Simulation summary

YLuNb2O8 (I-4) was studied in DFT (r2SCAN) (remark: doubtful: the cell and its end members may not have kept one structure), where its ΔE_mix vs. I41/a YNbO4 and I41/a LuNbO4 equals 0.971 meV per atom.